a-Al2O3 (7.2 OH/nm²), B atom (bonded to 3 C, and to O of the surface) of intact adsorbed BMe3, adsorbed at an areal density of 0.90/nm²
functional: HSE06 ΔSCF on r2SCAN+rVV10 geometries
remark: not checked against measurements; one small patch, and a learned potential made the glass; the surface is metastable, as it has a lower form
core-level B 1s binding-energy shift (relative to B bonded to 3 C in gaseous BMe3): -2.16 eV

H-terminated Si(100)-(2×1) (one H per dimer atom), B atom (in B2H5; bonded to 4 H and B) of the adsorbed product of the step Si-H* + B2H6 → Si-B2H5* + H2, adsorbed at an areal density of 0.85/nm²
functional: r2SCAN ΔSCF on r2SCAN+rVV10 geometries
remark: not checked against measurements; the product may have lower forms; less sure, as electrons probably drifted into a level that the hole pulls down
B 1s binding energy shift relative to B bonded to 4 H and B in gas-phase B2H6: -2.07 eV
final-state contribution to the B 1s core-level shift relative to B bonded to 4 H and B in gas-phase B2H6: -2.37 eV

4H-silicon carbide, B substitutional on C complexed with a H interstitial, 4H polytype, charge 0, on the C site with 4 Si at 1.89 Å, atom: B with 1 H at 1.18 Å and 4 Si at 1.94 to 2.03 Å, part of the defect
functional: r2SCAN ΔSCF
remark: such values missed their lab check, which had only other elements
B 1s core-level binding energy shift relative to substitutional B on the Si site in charge state -1: -2.03 eV
initial-state B 1s binding-energy shift with respect to the B_Si defect with charge -1: -1.91 eV
final-state contribution to the B 1s core-level shift relative to B on the Si site in charge state -1: -0.12 eV

c-boron nitride, interstitial B, charge -1, atom: B with 1 N at 1.32 Å and 2 B at 1.52 to 1.53 Å, part of the defect
functional: HSE06 ΔSCF on r2SCAN geometries
remark: such values missed their lab check, which had only other elements
change in boron 1s binding energy from its perfect-crystal value: -5.45 eV

a-SiO2 (4.1 OH/nm²), B atom (in BF2; bonded to 2 F, and to O of the surface) of reacted BF3 (split into BF2 (on O) and F (on Si)), adsorbed at an areal density of 0.69/nm²
functional: HSE06 ΔSCF on r2SCAN+rVV10 geometries
remark: not checked against measurements; one small patch, and a learned potential made the glass; the surface is metastable, as it has a lower form; other products may be lower
B 1s core-level shift with respect to B bound to 3 F atoms in gaseous BF3: -2.22 eV

bare (001) surface of C54-TiSi2, B atom (in B2H6; bonded to 4 H, and to Ti of the surface) of reacted B2H6 (rearranged), adsorbed at an areal density of 0.64/nm²
functional: PBEsol ΔSCF on r2SCAN+rVV10 geometries
remark: not checked against measurements; the thin slab distorts; the surface is metastable, as it has a lower form; other products may be lower
B 1s binding energy shift with respect to B bound to 4 H and another B in gaseous B2H6 (adsorbate-free surface's work function added): -3.93 eV

bare W(110) surface, B atom (bonded to 4 H and B, and to 2 W of the surface) of intact adsorbed B2H6, adsorbed at an areal density of 0.88/nm²
functional: r2SCAN ΔSCF on r2SCAN+rVV10 geometries
remark: not checked against measurements; partly dissociated, with a bond stretched by over 18%; at best metastable, as a reacted form is lower
B 1s binding energy shift with respect to B bound to 4 H and another B in gaseous B2H6 (adsorbate-free surface's work function added): -1.51 eV
initial-state term of ΔEB(B 1s) relative to B bonded to 4 H and B in gaseous B2H6 (adsorbate-free work function φ added to the surface EB): 2.24 eV
final-state contribution to the B 1s core-level shift relative to B bonded to 4 H and B in gas-phase B2H6 after adding the work function of the adsorbate-free surface: -3.75 eV

bare amorphous InGaZnO4, B atom (in a molecule with no bond to the surface; bonded to 4 H and B; one of 2 alike) of intact adsorbed B2H6, coverage 0.86 per nm²
functional: r2SCAN ΔSCF on r2SCAN+rVV10 geometries
remark: not checked against measurements; one small patch, and a learned potential made the glass; at best metastable, as a reacted form is lower
B 1s binding energy shift relative to B bonded to 4 H and B in gas-phase B2H6: -0.39 eV
B 1s chemical shift in the initial-state approximation, referenced to boron bonded to 4 H and one B in the free B2H6 molecule: 1.06 eV
final-state contribution to the B 1s core-level shift relative to B bonded to 4 H and B in gas-phase B2H6: -1.45 eV

clean Ge(100)-p(2×2) surface with asymmetric dimers, B atom (in B2H6; bonded to 4 H) of reacted B2H6 (rearranged), adsorbed at an areal density of 0.78/nm²
functional: PBEsol ΔSCF on r2SCAN+rVV10 geometries
remark: not checked against measurements; other products may be lower
B 1s binding energy shift relative to B bonded to 4 H and B in gas-phase B2H6: -3.19 eV

sinoite (disilicon dinitride oxide), B substitutional on Si complexed with a H interstitial, charge 0, atom: B with 3 N at 1.48 to 1.49 Å, part of the defect
functional: HSE06 ΔSCF on r2SCAN geometries
remark: such values missed their lab check, which had only other elements
B 1s core-level binding energy shift relative to substitutional B on the Si site in charge state -1: 0.45 eV

pristine monoclinic ZrO2(-111), B atom (in B2H6; bonded to 4 H, and to Zr of the surface) of reacted B2H6 (rearranged), adsorbed at an areal density of 0.75/nm²
functional: PBEsol ΔSCF on r2SCAN+rVV10 geometries
remark: not checked against measurements; other products may be lower
B 1s binding energy shift relative to B bonded to 4 H and B in gas-phase B2H6: -3.40 eV

beta-silicon nitride, B substitutional on Si complexed with a C substitutional on N, charge +2, on the N site with 3 Si at 1.73 Å, atom: B with 3 N at 1.46 to 1.52 Å, part of the defect
functional: r2SCAN ΔSCF
remark: such values missed their lab check, which had only other elements
B 1s core-level binding energy shift relative to substitutional B on the Si site in charge state -1: 1.62 eV
initial-state B 1s binding-energy shift with respect to the B_Si defect with charge -1: 1.59 eV
final-state contribution to the B 1s core-level shift relative to B on the Si site in charge state -1: 0.03 eV

bare Ir(111) surface, B atom (bonded to 3 Cl, and to Ir of the surface) of intact adsorbed BCl3, adsorbed at an areal density of 0.98/nm²
functional: PBEsol ΔSCF on r2SCAN+rVV10 geometries
remark: not checked against measurements; at best metastable, as a reacted form is lower
ΔEB(B 1s) relative to B bound to 3 Cl in BCl3(g), with the adsorbate-free work function φ added to the Fermi-referenced EB: -3.28 eV

wurtzite aluminum nitride (P63mc, no. 186), B substitutional on Al complexed with a Si substitutional on Al, charge +1, atom: B with 3 N at 1.55 Å, part of the defect
functional: HSE06 ΔSCF on r2SCAN geometries
remark: such values missed their lab check, which had only other elements
B 1s core-level binding energy shift relative to substitutional B on the Al site in charge state 0: 0.73 eV